Within PBEsol, InGaBAs₃ [P3m1, trigonal] is found to have a ΔHf of 0.08 eV per atom.
Within PBEsol, the V_Se× defect (site 2 of 4) in a sheet of BiSb₃Se₄Te₂ (20 atoms/cell) is found to have an electron affinity of 4.58 eV.
When SiO2 (amorphous, fused silica) is measured, the mean surface energy is 0.3 J/m² (approximate, solid-vapour). Within PBE+D4, silicon dioxide (1 0 0) [Pna2₁, orthorhombic] (d_slab = 5.1 Å) (remark: doubtful: it includes the strain energy of another functional's geometry) is found to have a specific surface energy of 0.78 J m-2.
ordered YSc₀.₅Al₀.₅N₂ (112̄0) [R3m, rhombohedral] (d_slab = 4.9 Å) was studied in LDA, where its electron affinity equals 2.92 eV.